{"compound": "AlBN2", "space_group": "R3m", "system": "neutral B-on-Al antisite, 52-atom cell, from the pure elements", "method": "DFT (LDA)", "remark": "doubtful: it includes the strain energy of another functional's geometry", "ΔEf [eV]": -0.02}
{"compound": "barium iridium platinum germanide Ba₂IrPtGe", "space_group": "P4/nmm", "system": "neutral missing Pt atom, 30-atom cell, from the pure elements", "method": "r2SCAN+SOC", "ΔEf [eV]": 1.03}
{"compound": "Mg-Y-Rh compound MgY₄Rh₅", "space_group": "P4/mmm", "system": "neutral missing Rh atom (site 1 of 3), 40-atom cell, from the pure elements", "method": "DFT (LDA)", "remark": "doubtful: it includes the strain energy of another functional's geometry", "ΔEf [eV]": 1.82}
{"compound": "CrCo2Ga", "space_group": "P4/mmm", "system": "neutral Co vacancy, 32-atom cell, from the pure elements", "method": "DFT (PBEsol)", "ΔEf [eV]": 1.81}
{"compound": "potassium copper sulfide KCuS", "space_group": "P6₃/mmc", "system": "neutral antisite S on the Cu sublattice, 24-atom cell, from the pure elements", "method": "DFT (r2SCAN)", "ΔEf [eV]": 1.07}
{"compound": "strontium magnesium titanium oxide SrMg₂Ti₂O₇", "space_group": "Imm2", "system": "neutral Sr interstitial, 24-atom cell, from the pure elements", "method": "SevenNet-l3i5 (machine-learned potential)", "ΔEf [eV]": 3.81}
{"compound": "Ti₆NO₂", "space_group": "P3̄1m", "system": "neutral missing O atom, 27-atom cell, from the pure elements", "method": "DFT (r2SCAN)", "ΔEf [eV]": 5.70}
{"compound": "MgWRh6", "space_group": "P4/mmm", "system": "neutral Rh vacancy (site 1 of 2), 32-atom cell, from the pure elements", "method": "OFR2", "remark": "doubtful: it includes the strain energy of another functional's geometry", "ΔEf [eV]": 2.46}
{"compound": "Co-Pt-Al compound CoPt₂Al", "space_group": "P4/mmm", "system": "neutral missing Co atom, 32-atom cell, from the pure elements", "method": "PET-OMat-S (machine-learned potential)", "ΔEf [eV]": 0.32}
{"compound": "Zr-Mo-Al compound ZrMoAl₆", "space_group": "P4/mmm", "system": "neutral missing Mo atom, 32-atom cell, from the pure elements", "method": "DFT (PBEsol)", "ΔEf [eV]": 1.42}
{"compound": "barium hafnium zirconium oxide Ba₂HfZrO₆", "space_group": "Fm3̄m", "system": "neutral Hf interstitial, 40-atom cell, from the pure elements", "method": "DFT (LDA)", "remark": "doubtful: it includes the strain energy of another functional's geometry", "ΔEf [eV]": 6.85}
{"compound": "Sr-Mg-Ag-Ga compound Sr₂MgAg₄Ga₃", "space_group": "P4̄m2", "system": "neutral antisite Mg on the Ga sublattice (5-fold site), 30-atom cell, from the pure elements", "method": "DFT (PBEsol)", "ΔEf [eV]": 0.54}
{"compound": "RbIrPoO₆", "space_group": "P312", "system": "neutral Po interstitial, 27-atom cell, from the pure elements", "method": "DFT (r2SCAN)", "remark": "doubtful", "ΔEf [eV]": 1.67}
{"compound": "cadmium mercury sulfide Cd₃HgS₄", "space_group": "P1", "system": "neutral missing S atom (site 1 of 8), 32-atom cell, from the pure elements", "method": "DFT (LDA)", "remark": "doubtful: it includes the strain energy of another functional's geometry", "ΔEf [eV]": 2.91}
{"compound": "skutterudite PrFe₄As₁₂", "system": "neutral missing As atom, 34-atom cell, from the pure elements", "method": "vdW-DF2", "remark": "doubtful: it includes the strain energy of another functional's geometry", "ΔEf [eV]": 1.43}
{"compound": "Hf3Pd4Bi2Sb2", "space_group": "Fmm2", "system": "neutral Hf interstitial, 33-atom cell, from the pure elements", "method": "AM05", "remark": "doubtful: it includes the strain energy of another functional's geometry", "ΔEf [eV]": 0.52}
{"compound": "Y₆Ge₂BiTe₃", "space_group": "C2/m", "system": "neutral antisite Bi on the Ge sublattice, 36-atom cell, from the pure elements", "method": "DFT (r2SCAN)", "ΔEf [eV]": 0.25}
{"compound": "Sr-Au-Ag compound Sr₃Au₉Ag₂", "space_group": "C2/m", "system": "neutral antisite Ag on the Au sublattice (8-fold site), 28-atom cell, from the pure elements", "method": "DFT (r2SCAN)", "ΔEf [eV]": 0.30}
{"compound": "Ta3IrRh2", "space_group": "P4/mmm", "system": "neutral Rh-on-Ta antisite (next to 8 Rh and 4 Ta), 24-atom cell, from the pure elements", "method": "r2SCAN+SOC", "remark": "doubtful: it includes the strain energy of another functional's geometry", "ΔEf [eV]": -0.20}
{"compound": "Hf3Zr2N5", "space_group": "Cm", "system": "neutral N vacancy (site 3 of 5), 30-atom cell, from the pure elements", "method": "hybrid DFT (HSE06)", "remark": "doubtful: it includes the strain energy of another functional's geometry", "ΔEf [eV]": 3.28}
{"compound": "Sr2Ir3PtGa4", "space_group": "P-4m2", "system": "neutral Pt interstitial, 30-atom cell, from the pure elements", "method": "DFT (r2SCAN)", "ΔEf [eV]": 1.45}
{"compound": "Co-Ga-Sn compound Co₂Ga₂Sn", "space_group": "P3̄m1", "system": "neutral missing Ga atom, 30-atom cell, from the pure elements", "method": "MACE-MPA-0 (machine-learned potential)", "ΔEf [eV]": 2.01}
{"compound": "vanadium cobalt silicide VCoSi", "space_group": "P6̄2m", "system": "neutral antisite vanadium on the Co sublattice, 27-atom cell, from the pure elements", "method": "mBEEF", "remark": "doubtful: it includes the strain energy of another functional's geometry", "ΔEf [eV]": 0.48}
{"compound": "AgCuS6", "space_group": "P-1", "system": "neutral S vacancy (next to 2 Cu and 1 S), 32-atom cell, from the pure elements", "method": "DFT (r2SCAN)", "remark": "doubtful: it includes the strain energy of another functional's geometry", "ΔEf [eV]": 0.38}